Simulation summary

Task: estimate the r²SCAN result for trigonal Bi1 O6 Ru1 Sc1 in P-31c.
Answer: modulus of rigidity (G) 71.6 GPa, Young's modulus (Y) 180 GPa, Poisson's ratio ν 0.25, density 6.64 g/cc, bulk modulus 116 GPa and universal anisotropy index (5G_V/GR + KV/KR − 6) 0.57

Q: What does r²SCAN give for MgRh3Zn2 in P4/mmm?
A: The modulus of rigidity (G) is 77.2 GPa, the Young's modulus (Y) is 200 GPa, the Poisson's ratio ν is 0.30, the density is 9.31 g/cc, the bulk modulus is 166 GPa and the universal anisotropy index (5G_V/GR + KV/KR − 6) is 0.50.

Q: What does r²SCAN give for rhombohedral F1 Si1 Sr1 in R-3m?
A: The modulus of rigidity (G) is 41.8 GPa, the Young's modulus (Y) is 103 GPa, the Poisson's ratio ν is 0.24, the density is 3.71 g/cc, the bulk modulus is 64.6 GPa and the universal anisotropy index (5G_V/GR + KV/KR − 6) is 0.25.

Q: What does r²SCAN give for orthorhombic Al2 Ba1 Pt1 in Cmcm?
A: The modulus of rigidity (G) is 29.6 GPa, the Young's modulus (Y) is 76.5 GPa, the Poisson's ratio ν is 0.29, the density is 6.55 g/cc, the bulk modulus is 60.1 GPa and the universal anisotropy index (5G_V/GR + KV/KR − 6) is 1.5.

Task: estimate the r²SCAN result for monoclinic Au2 Cu3 Si1 in Cm.
Answer: modulus of rigidity (G) 28.7 GPa, Young's modulus (Y) 80.5 GPa, Poisson's ratio ν 0.40, density 12.1 g/cc, bulk modulus 136 GPa and universal anisotropy index (5G_V/GR + KV/KR − 6) 4.1

Q: What does r²SCAN give for hexagonal As1 Nd1 Pd1 in P6_3/mmc?
A: The modulus of rigidity (G) is 43.5 GPa, the Young's modulus (Y) is 115 GPa, the Poisson's ratio ν is 0.32, the density is 8.39 g/cc, the bulk modulus is 101 GPa and the universal anisotropy index (5G_V/GR + KV/KR − 6) is 0.19.

Task: estimate the r2SCAN+rVV10 result for orthorhombic Al1 Ba3 Br1 S4 in Pnma.
Answer: modulus of rigidity (G) 23.2 GPa, Young's modulus (Y) 59.5 GPa, Poisson's ratio ν 0.28, density 4.27 g/cc, bulk modulus 44.8 GPa and universal anisotropy index (5G_V/GR + KV/KR − 6) 0.20

Task: estimate the r²SCAN result for Fe6CoGe in R-3m.
Answer: modulus of rigidity (G) 70.0 GPa, Young's modulus (Y) 185 GPa, Poisson's ratio ν 0.32, density 8.20 g/cc, bulk modulus 169 GPa and universal anisotropy index (5G_V/GR + KV/KR − 6) 3.1

Task: estimate the r²SCAN result for orthorhombic Ge3 La2 Mn1 in Pmm2.
Answer: modulus of rigidity (G) 43.1 GPa, Young's modulus (Y) 107 GPa, Poisson's ratio ν 0.25, density 6.42 g/cc, bulk modulus 69.8 GPa and universal anisotropy index (5G_V/GR + KV/KR − 6) 0.14

Q: What does r2SCAN+rVV10 give for orthorhombic Br1 Sc1 Se1 in Pmmn?
A: The modulus of rigidity (G) is 20.7 GPa, the Young's modulus (Y) is 50.1 GPa, the Poisson's ratio ν is 0.21, the density is 4.23 g/cc, the bulk modulus is 21.8 GPa and the universal anisotropy index (5G_V/GR + KV/KR − 6) is 2.6.

Task: estimate the r²SCAN result for monoclinic Nb3 Ti2 Zn2 in C2/m.
Answer: modulus of rigidity (G) 44.0 GPa, Young's modulus (Y) 119 GPa, Poisson's ratio ν 0.35, density 7.19 g/cc, bulk modulus 132 GPa and universal anisotropy index (5G_V/GR + KV/KR − 6) 0.11

Q: What does r2SCAN+rVV10 give for monoclinic C6H9NO6 in Cc?
A: The modulus of rigidity (G) is 8.4 GPa, the Young's modulus (Y) is 22.5 GPa, the Poisson's ratio ν is 0.33, the density is 1.75 g/cc, the bulk modulus is 21.5 GPa and the universal anisotropy index (5G_V/GR + KV/KR − 6) is 2.0.

Q: What does r²SCAN give for tetragonal Ge1 Pd1 Si2 Sr1 in I4mm?
A: The modulus of rigidity (G) is 41.7 GPa, the Young's modulus (Y) is 108 GPa, the Poisson's ratio ν is 0.29, the density is 5.55 g/cc, the bulk modulus is 86.7 GPa and the universal anisotropy index (5G_V/GR + KV/KR − 6) is 0.18.

Q: What does r²SCAN give for cubic Mo15 Nb1 in Pm-3m?
A: The modulus of rigidity (G) is 122 GPa, the Young's modulus (Y) is 317 GPa, the Poisson's ratio ν is 0.30, the density is 10.1 g/cc, the bulk modulus is 267 GPa and the universal anisotropy index (5G_V/GR + KV/KR − 6) is 0.29.

Q: What does r²SCAN give for tetragonal Co5 Mn2 Ti1 in I4/mmm?
A: The modulus of rigidity (G) is 95.1 GPa, the Young's modulus (Y) is 235 GPa, the Poisson's ratio ν is 0.23, the density is 7.84 g/cc, the bulk modulus is 147 GPa and the universal anisotropy index (5G_V/GR + KV/KR − 6) is 0.44.

Task: estimate the r²SCAN result for cubic In1 S4 Sc2 in Fd-3m.
Answer: modulus of rigidity (G) 20.6 GPa, Young's modulus (Y) 55.3 GPa, Poisson's ratio ν 0.34, density 3.49 g/cc, bulk modulus 58.3 GPa and universal anisotropy index (5G_V/GR + KV/KR − 6) 0.05